DFT results

When interstitial Fe in 4H-SiC in P63mc (4H polytype, charge -1, spin 1/2, about C1 symmetry, nucleus: Si with 4 C at 1.88 to 2.00 Å and 1 Fe at 2.22 Å, 2.22 Å from the atom with the most spin) is calculated with DFT-HSE06 (remark: the isotropic part lacks core polarization), the isotropic ²⁹Si hyperfine coupling a is 7.13 MHz and the axial ²⁹Si hyperfine coupling b (A∥ = a + 2b) is -4.07 MHz.

We ran PBEsol on HSE06 geometries on the Tc$_{\mathrm{i}}$ defect in diamond cubic Si (charge -1, spin 1, about Td symmetry, nucleus: Si with 4 Si at 2.35 to 2.36 Å, 5.93 Å from the atom with the most spin, mean of 12 alike) (remark: sensitive to the k-mesh; the isotropic part lacks core polarization) and found that its isotropic ²⁹Si hyperfine coupling a is -6.43 MHz and its axial ²⁹Si hyperfine coupling b (A∥ = a + 2b) is -0.35 MHz.